Q: What does PET-MAD-S 1.6 (machine-learned potential) give for Ga4AsP3 (P-43m)?
A: The speed of sound (shear waves, polycrystal) is 3.245 km/s and the elastic Debye temperature θD is 389.1 K.

Q: What does WC give for orthorhombic Na4Fe3ZnAs4 (Pmm2)?
A: The near-Fermi-level density of states (DOS, window half-width ≈ 0.4 eV) is 0.645 states/eV per atom, the spin polarization ratio near the Fermi energy is -29.89 % and the highest spin moment of any atom is 2.425 μ_B.

Q: What does HSE06 give for the (110) face of chalcopyrite CuInS2 (I-42d) (3.9-Å-thick slab)?
A: The calculated E_gap is 2.30 eV.
Experimentally, bulk CuInS2 (chalcopyrite, I-42d) has a band gap of 1.5 eV.

Task: estimate the PBEsol result for the (11-20) face of rhombohedral Hg5SSe4 (R3m) (4.3-Å-thick slab).
Answer: calculated lowest direct band-gap energy E_dir 1.146 eV

Q: What does PBEsol give for the (010) face of B19′ NiTi (11.9-Å-thick slab)?
A: The calculated E_gap is 0.00 eV.
When bulk NiTi (martensite, P21/m) is measured, the band gap is 0 eV (metallic, no gap).

Q: What does PET-OMat-S+D3(BJ) (machine-learned potential) give for the (100) face of tetragonal Hf4CP4 (I4/mmm) (6.8-Å-thick slab)?
A: The E_surf is 1.07 J/m^2.

Q: What does PBEsol give for the (100) face of monoclinic Pb4Se3Te (C2/m) (7.1-Å-thick slab)?
A: The calculated E_gap is 0.24 eV.

Q: What does PBE give for orthorhombic SiGe (Pmm2)?
A: The calculated largest eigenvalue gap in the neighborhood of the Fermi level is 0.539 eV and the calculated E_LUMO − E_HOMO is 0.539 eV.
In experiments on Si0.5Ge0.5 (alloy, amorphous), the optical gap is 1.43 eV (film, hydrogenated a-Si,Ge:H, about 50 at.% Ge, magnetron sputtered, Tauc plot).

Task: estimate the r²SCAN result for the (10-10) surface of hcp Ir (P63/mmc) (14.1 Å film).
Answer: workfunction 5.51 eV
When Ir (fcc, Fm-3m) is measured, the work function is 5.27 eV (298 K).

Task: estimate the LDA result for the (11-20) face of trigonal Ni2GaAl2 (P3m1) (6.0-Å-thick slab).
Answer: E_surf 1.90 J/m^2

Q: What does r²SCAN give for GaAl2In2Sb5 (Cm)?
A: The CBM effective mass is 0.05 m₀.

Task: estimate the PBE result for the (11-20) face of hexagonal HfMoN2 (P-6m2) (3.6-Å-thick slab).
Answer: average nearest-neighbor distance 2.044 angstrom, slab thickness d between the centres of the outermost atoms 2.421 angstrom and separation of the closest pair of atoms 2.020 angstrom

Q: What does PBEsol give for a freestanding sheet of monoclinic Sn3S2Se4 (Cm) (1-layer-thick film) (remark: doubtful)?
A: The IP is 5.98 eV.

Q: What does HSE06 give for an Al atom occupying a Sn lattice site (Al_Sn) in monoclinic VSnS4 (P2/m) (site fraction 1/4) (remark: not the ground state)?
A: The total spin magnetic moment of the cell is 0.000 μ_B and the highest spin moment of any atom is 1.061 μ_B.

Task: estimate the PBEsol result for the (100) face of tetragonal YNi2B2C (I4/mmm) (7.0-Å-thick slab).
Answer: E_surf 2.46 J/m^2

Task: estimate the SevenNet-0 (machine-learned potential) result for trigonal NiPd (P-3m1).
Answer: E_f 0.09 eV atom⁻¹